DFT results

When GaAu2Zn (P63/mmc, no. 194) (lattice fixed to that of MgAu2Ga) is calculated with SCAN, the D(E) averaged from about 0.2 eV below to about 0.2 eV above E_F is 0.187 states/eV per atom.